Calculated properties

Calculations on Ti3Ir2Pt [P4/mmm] with SevenNet-l3i5 (machine-learned potential) yield a cell volume per atom of 15.4 Å3/atom.

With r2SCAN meta-GGA, we obtain for a neutral C vacancy in Ti3GaC [Pm-3m] (40-atom cell, from the pure elements) a formation energy of 2.50 eV.

With r2SCAN meta-GGA, we obtain for a (110)-oriented surface of Zr₂NbBi [P4/mmm] (thickness t = 7.8 Å) a work function Φ of 4.05 eV.

Calculations on a (10-10)-oriented surface of BaRh₂In [R-3m] (thickness t = 8.0 Å) with MS-PBEl (remark: doubtful: it includes the strain energy of another functional's geometry) yield a surface energy σ of 1.07 J/m^2.

Calculations on a (10-11)-oriented surface of Ni₃Ge₂ [R-3m] (thickness t = 8.3 Å) with r2SCAN+rVV10 yield a work function Φ of 4.74 eV.

With r2SCAN meta-GGA, we obtain for a neutral H interstitial in BeHg3S4 [Cm] (32-atom cell) a largest atomic shift in the host crystal of 0.833 Å.

With DFT (PBEsol), we obtain for an Y_{In} center (site 2 of 2) in bixbyite In₂O₃ (1 in every 16 substituted) a unit-cell edge length a of 10.19 Å, an average bond length at the dopant site (6 nearest neighbors) of 2.248 Å and a relative change in volume per atom of 0.778 %.

Calculations on a (100)-oriented surface of SrMnSi [P4/nmm] (thickness t = 7.9 Å) with r2SCAN meta-GGA (remark: doubtful: it includes the strain energy of another functional's geometry) yield a surface energy σ of 1.16 J/m^2.

Calculations on a (10-10)-oriented surface of YAuO₂ [P6₃/mmc] (thickness t = 9.2 Å) with HSE06@PBE yield a calculated bandgap of 3.39 eV.

Calculations on TiSe₂ [Fd-3m] with PET-MAD-S 1.6+D3(BJ) (machine-learned potential) yield an enthalpy of formation of -1.30 eV atom⁻¹.

With HSE06 hybrid DFT, we obtain for a N_{O} center (site 1 of 3) in MgZn₂O₃ [Cc] (1 in every 18 substituted) a calculated E_LUMO − E_HOMO of 1.979 eV, a total spin magnetic moment of the cell of 1 Bohr magnetons and a largest atomic spin magnetic moment of 0.663 Bohr magnetons.

With HSE06 hybrid DFT, we obtain for Mn₂FeCoC₄ [C2] a DOS within ~0.4 eV of EF of 0.268 states/eV per atom, a spin polarisation in the vicinity of the Fermi level of 22.96 % and a largest atomic spin magnetic moment of 2.857 Bohr magnetons.

Calculations on the (100) surface of AgNiO2 [C2/m] (15.6 Å film) with HSE06 hybrid DFT (remark: doubtful: this k-mesh is coarse for a metal) yield a CBM depth below vacuum of 5.03 eV.

With r2SCAN meta-GGA, we obtain for an Agᵢ× center in Ag₅InF₈ [C2/m] (supercell size: 28 atoms) a largest atomic shift in the host crystal of 2.128 Å.

With DFT (PBEsol), we obtain for a Ge_{Al} center (next to 3 P and 1 Sb) in Ga₂Al₂P₃Sb [P3m1] (with 12.5% germanium) (remark: doubtful) a total spin magnetic moment of the cell of 0.238 Bohr magnetons and a largest atomic spin magnetic moment of 0.035 Bohr magnetons.

Calculations on MoSiC₂ [P-4m2] with DFT (PBEsol) yield a DOS within ~0.4 eV of EF of 0.635 states/eV per atom.

With DFT (PBEsol), we obtain for a Ta_{Mo} center (next to 3 Mo, 1 Ti and 12 V) in TiV₈Mo₃ [P3m1] (1 in every 9 substituted) a DOS within ~0.4 eV of EF of 0.824 states/eV per atom.

With DFT-LDA, we obtain for a neutral Sc interstitial in Sc6PtBi2 [P31m] (27-atom cell) a DOS within ~0.4 eV of EF of 1.042 states/eV per atom.

With rev-vdW-DF2, we obtain for a 2D slab of WMo₂ReSe₈ [Pm] (thickness 1 layer) a work function Φ of 3.90 eV.

With SevenNet-l3i5 (machine-learned potential), we obtain for Zn6TeSe5 [C2] a transverse wave speed cT in a polycrystalline solid of 2.102 km/s and a θD^el of 248.7 K.

With HISS, we obtain for a (100)-oriented surface of Rh₃In [I4/mmm] (thickness t = 3.9 Å) a work function Φ of 4.70 eV.

Calculations on the (11-20) surface of Ta2WMoP4 [P-6m2] (8.1 Å film) with HISS yield a DOS within ~0.2 eV of EF of 0.525 states/eV per atom.

With TM, we obtain for a Ti_{Cu}× center in Hf₂TiCu₄Si₄ [C2/m] (33-site supercell, all Δμ = 0 relative to the elemental phases) (remark: doubtful: it includes the strain energy of another functional's geometry) a formation energy of 0.64 eV.

Calculations on a (100)-oriented surface of Zr₂Sb [I4/mmm] (thickness t = 6.1 Å) with TM yield a DOS within ~0.2 eV of EF of 1.464 states/eV per atom.